crystal	symmetry	system	theory	remark	result	observed
calcium manganese oxide (Ca3Mn2O5)	Immm	-	DFT-PBEsol	-	E_f -2.41 eV/atom	-
hafnium tantalum molybdenum carbide (Hf2Ta3MoC6)	P-3m1	-	SevenNet-l3i5 (machine-learned potential)	without LO-TO splitting	highest optical phonon frequency at Γ 682 cm⁻¹	-
Co2Ni2GeTi	P4mm	-	DFT (LDA)	-	density of states within about 0.2 eV of the Fermi energy 1.059 states/eV per atom	-
intermetallic RuNiAgAl2	I4mm	(001) biaxial strain, ε = +2.25%	DFT-PBEsol	-	out-of-plane (c-axis) ρλ product 15.96 10⁻¹⁶ Ω m²; total energy per atom referenced to zero strain 9.884 meV per atom; average in-plane stress (σxx + σyy)/2 (tensile > 0) 5.171 GPa	-
fluorite-type PtAl2	-	-	rev-vdW-DF2	without LO-TO splitting	highest optical phonon frequency at Γ 291 cm⁻¹	-
potassium silver arsenide (K3Ag3As2)	R-3m	-	DFT-PBEsol	-	lowest optical phonon frequency at Γ (imaginary shown as negative) 65.06 cm⁻¹	-
intermetallic TaIr5Al4	P4/mmm	-	DFT-PBEsol	-	incompressibility 260 GPa	-
Pd3TeSe5	R3	-	rVV10	-	lowest optical phonon frequency at Γ (imaginary shown as negative) 88.00 cm⁻¹	-
intermetallic Ta5Ni2	I4/mmm	-	DFT-r2SCAN	-	density of states within about 0.2 eV of the Fermi energy 0.893 states/eV per atom	-
Pb5Ge2Si3	R3m	-	PET-OMAD-S (machine-learned potential)	-	E_f 0.31 eV/atom	-
SrCd2C3N6	C2/m	-	DFT (LDA)	doubtful	conduction-band effective mass 0.78 m₀	-
intermetallic Pd4Au	C2/m	-	WC	-	density of states within about 0.2 eV of the Fermi energy 1.759 states/eV per atom	-
copper aluminum selenide (CuAlSe2)	P42/m	-	HSE06+BSE	-	exciton binding energy (lowest direct state) 0.534 eV; first bright exciton energy EX 3.582 eV; RI at 589 nm (incl. excitons) 2.449	CuAlSe2 (chalcopyrite, I-42d): refractive index = 2.6; CuAlSe2 (phase not stated): exciton binding energy = 0.024 eV (single crystal, 10 K, A exciton, wavelength-modulated reflectivity)
intermetallic ZrVSn	P4/nmm	-	DFT (LDA)	-	lowest optical phonon frequency at Γ (imaginary shown as negative) 79.67 cm⁻¹	-
lutetium gold silicide (LuAuSi)	P63/mmc	-	DFT-PBEsol	doubtful	density of states within about 0.2 eV of the Fermi energy 0.335 states/eV per atom	-
Pd5AlGe	P4/mmm	-	DFT-HSE06	-	calculated band gap Eg 0.00 eV	-